| Compound | Symmetry | System | Functional | B0 [GPa] | experiment |
|---|---|---|---|---|---|
| Y2InGaO6 | P-6m2 | - | SevenNet-0 (machine-learned potential) | 150 | - |
| Co3Fe | Pm-3m | on the lattice of Pt3Fe | SevenNet-l3i5 (machine-learned potential) | 88 | - |
| pyrite-type HInO2 | - | - | PET-OMat-S+D3(BJ) (machine-learned potential) | 157 | - |
| Na6SbBi | P-6m2 | - | PBE+D3(BJ) | 21 | - |
| AgLuSSe | I41md | - | PET-MAD-S 1.6 (machine-learned potential) | 76 | - |
| ordered InP0.6As0.4 | R3m | - | DFT-PBE | 54 | - |
| Cu (copper) | - | - | optB86b-vdW | 149 | bulk modulus 131 GPa (approximate) |
| RbMnSb | P4/nmm | - | PET-OMat-S (machine-learned potential) | 17 | - |
| Al2Ga3InP6 | R3 | - | DFT-PBEsol | 81 | - |
| VTiCrN3 | P3m1 | - | PET-OMat-S (machine-learned potential) | 248 | - |
| ordered Ge0.75Sn0.25 | P-6m2 | - | DFT-PBEsol | 60 | - |
| L12 Al3Lu | - | - | rev-vdW-DF2 | 81 | - |